1. delafossite AgFeO2 (R-3m): r2SCAN meta-GGA maximum eigenvalue of the hole effective-mass tensor 1.81 m_0, energy separation to the next band at the valence band maximum 0.38 eV, smallest vertical gap to the next band up among states near the conduction band edge 0.10 eV, minimum splitting between the top two valence bands near the VBM 0.00 eV
2. ordered LiBa0.5Sr0.5Sb (P6_3/mmc): r²SCAN+rVV10 maximum eigenvalue of the hole effective-mass tensor 1.59 m_0, energy separation to the next band at the valence band maximum 0.25 eV, smallest vertical gap to the next band up among states near the conduction band edge 0.00 eV, minimum splitting between the top two valence bands near the VBM 0.17 eV, heavier-carrier mean m* 0.69 m_0, electron vs. hole anisotropy contrast 59.7
3. NbSe2IBr (Cm): r²SCAN+rVV10 maximum eigenvalue of the hole effective-mass tensor 4.26 m_0, energy separation to the next band at the valence band maximum 0.76 eV, smallest vertical gap to the next band up among states near the conduction band edge 0.52 eV, minimum splitting between the top two valence bands near the VBM 0.63 eV, average in-plane m_h* 2.03 m_0
4. PbGe2O5 (C2/c): r2SCAN meta-GGA maximum eigenvalue of the hole effective-mass tensor 5.40 m_0, energy separation to the next band at the valence band maximum 1.07 eV, smallest vertical gap to the next band up among states near the conduction band edge 1.28 eV, minimum splitting between the top two valence bands near the VBM 0.89 eV
5. Ag2PdO2 (Immm): a calculation of effective masses (r²SCAN on HSE06's structure, without spin-orbit coupling) (remark: or more) maximum eigenvalue of the hole effective-mass tensor 50 m_0
6. RbICl2 (Pnma): r²SCAN+rVV10 maximum eigenvalue of the hole effective-mass tensor 6.83 m_0, energy separation to the next band at the valence band maximum 0.24 eV, smallest vertical gap to the next band up among states near the conduction band edge 0.00 eV, minimum splitting between the top two valence bands near the VBM 0.00 eV, magnitude of the exchange splitting of the conduction band edge 0.00 eV, abs(E_v↑ − E_v↓) 0.00 eV
7. Ga2S3 (R-3m): r²SCAN+rVV10 maximum eigenvalue of the hole effective-mass tensor 2.86 m_0, energy separation to the next band at the valence band maximum 0.59 eV, smallest vertical gap to the next band up among states near the conduction band edge 2.86 eV, minimum splitting between the top two valence bands near the VBM 0.06 eV, mean in-plane effective mass of electrons m_e* 0.24 m_0
8. K2PtCl6-type Rb2ZrCl6: r²SCAN+rVV10 maximum eigenvalue of the hole effective-mass tensor 1.98 m_0, energy separation to the next band at the valence band maximum 0.00 eV, smallest vertical gap to the next band up among states near the conduction band edge 0.00 eV, minimum splitting between the top two valence bands near the VBM 0.00 eV, heavier-carrier mean m* 2.31 m_0, electron–hole mass asymmetry (larger mean mass divided by smaller) 1.17
9. orthorhombic SnS (Pnma): r²SCAN+rVV10 maximum eigenvalue of the hole effective-mass tensor 3.65 m_0, energy separation to the next band at the valence band maximum 0.21 eV, smallest vertical gap to the next band up among states near the conduction band edge 0.72 eV, minimum splitting between the top two valence bands near the VBM 0.00 eV, highest conduction- or valence-band effective mass m* in any direction 3.65 m_0; vs expt.: hole mass = 0.95 m_e (orthorhombic, density-of-states)
10. β-TeI (C2/m): r²SCAN+rVV10 maximum eigenvalue of the hole effective-mass tensor 1.54 m_0, DOS effective mass m_d* for holes 1.44 m_0, energy separation to the next band at the valence band maximum 0.12 eV, minimum splitting between the top two valence bands near the VBM 0.01 eV, heavier-carrier mean m* 1.23 m_0
11. pyrite-type CdO2: r²SCAN+rVV10 maximum eigenvalue of the hole effective-mass tensor 1.21 m_0, energy separation to the next band at the valence band maximum 0.00 eV, smallest vertical gap to the next band up among states near the conduction band edge 1.07 eV, minimum splitting between the top two valence bands near the VBM 0.00 eV, magnitude of the exchange splitting of the conduction band edge 0.00 eV, abs(E_v↑ − E_v↓) 0.00 eV
12. Sr3MgGe2O8 (P2_1/c): r2SCAN meta-GGA maximum eigenvalue of the hole effective-mass tensor 8.87 m_0, energy separation to the next band at the valence band maximum 0.06 eV, smallest vertical gap to the next band up among states near the conduction band edge 1.61 eV, minimum splitting between the top two valence bands near the VBM 0.00 eV, magnitude of the exchange splitting of the conduction band edge 0.00 eV, abs(E_v↑ − E_v↓) 0.00 eV